formula, symmetry, theory, remark, highest-frequency Γ mode without LO–TO splitting [1/cm]
BiY4Te3, I4/mmm, DFT (PBEsol), without LO-TO splitting, 174